Computed values

Compound, Space group, Functional, Formation energy [eV/atom], lab value
tetragonal zirconium tetrafluoride, No. 121, DFT-r2SCAN, -4.0, ZrF4 (α): formation enthalpy = -456.8 kcal/mol (298 K)